{"compound": "LaFe2CAs", "space_group": "Cmcm", "method": "r2SCAN", "net magnetic moment [μB per atom]": 0.00}
{"compound": "Ba3Mn2O8 (barium manganate(V))", "space_group": "R-3m", "method": "r²SCAN+U", "net magnetic moment [μB per atom]": 0.00}
{"compound": "Ti3MoMn4", "space_group": "Im-3m", "method": "r2SCAN", "net magnetic moment [μB per atom]": 0.17}
{"compound": "BaAuGaSe3", "space_group": "P4cc", "method": "r²SCAN+rVV10", "net magnetic moment [μB per atom]": 0.00}
{"compound": "hexagonal Mn5Si3", "space_group": "P6_3/mcm", "method": "r2SCAN", "net magnetic moment [μB per atom]": 1.75}
{"compound": "Hf4Fe4Ge3Si4", "space_group": "I4/mmm", "method": "r2SCAN", "net magnetic moment [μB per atom]": 0.00}
{"compound": "PrEuTiO4", "space_group": "P2_1/c", "method": "r²SCAN+U", "remark": "4f moments left out; the magnetic order is undecided", "net magnetic moment [μB per atom]": 0.98}
{"compound": "ZnTaN2", "space_group": "P3m1", "method": "r2SCAN", "net magnetic moment [μB per atom]": 0.00}